DFT results

We ran HSE06 on the (11-20) surface of CaPdAgZn in R3m (8.8 Å film) and found that its calculated band gap is 0.00 eV.
We ran r²SCAN+D3(BJ) on mercury at the indium position (Hg_In) (site 1 of 4) in In4Ga4Se7Te in Pm (1 in every 8 substituted) and found that its substitution energy is 1.43 eV.
We ran HSE06 on a neutral vacancy on the tin sublattice (V_Sn) in AgCuNiSn in P2_1/m (32 atoms/cell) and found that its density of states within about 0.4 eV of the Fermi level is 0.302 states/eV per atom.
When a (100) slab of ordered Hg0.5Zn0.5Te in Pmn2_1 (slab thickness = 6.6 Å) is calculated with mBEEF (remark: doubtful: it includes the strain energy of another functional's geometry), the surface energy is 0.19 J/m2.